First-principles data

r2SCAN ΔSCF on r2SCAN+rVV10 geometries gives a surface Zn atom (bonded to 3 O, and to N of the adsorbate; 1.2 Å below the adsorbate-free surface's top heavy atom) beside the adsorbed product of the step O-SnMe(NMe2)2* + H2O → O-SnMe(NMe2)(OH)* + HNMe2 (earlier: SnMe(NMe2)3 binds at O-H and loses NMe2 as HNMe2) on hydroxylated wurtzite ZnO(0001), with 5.6 bridging OH per nm² (coverage 0.92 per nm²) (remark: its lab check passed, but had no case like this; the slab has an unscreened polarization field; the slab's own field lowers the top's lines by roughly 0.2 eV against the substrate's; the product may have lower forms) a core-level Zn 2p3/2 binding-energy shift (relative to the substrate's own line) of 0.25 eV and an initial-state part of the Zn 2p3/2 shift (relative to the substrate's own line) of 0.28 eV.